Calculations on the C_{Si}–O_{i} center in β-silicon nitride (charge -1, spin 1/2, about C1 symmetry, nucleus: N with 3 Si at 1.74 Å, 2.77 Å from the atom with the most spin) with HSE06 (remark: this charge is never the stable one) yield an isotropic part of the nitrogen-14 hyperfine tensor of 4.45 MHz, a nitrogen-14 anisotropic hyperfine parameter (A∥ − a)/2 of 3.08 MHz, a CQ(¹⁴N) of -2.07 MHz, an asymmetry of the EFG tensor of 0.12, a Voronoi atomic spin population ρ of 0.051 electrons and a spin-up minus spin-down s occupation in the atom's PAW sphere of 0.002 electrons. Calculations on N_{i} in wurtzite gallium(III) nitride in P63mc (charge 0, spin 1/2, about Cs symmetry, nucleus: N with 1 N at 1.34 Å and 2 Ga at 1.89 Å, part of the defect, 1.34 Å from the atom with the most spin) with HSE06 yield an isotropic part of the nitrogen-14 hyperfine tensor of 2.81 MHz, a nitrogen-14 anisotropic hyperfine parameter (A∥ − a)/2 of 12.0 MHz, a CQ(¹⁴N) of -5.24 MHz, an asymmetry of the EFG tensor of 0.33, a Voronoi atomic spin population ρ of 0.199 electrons and a spin-up minus spin-down s occupation in the atom's PAW sphere of 0.003 electrons.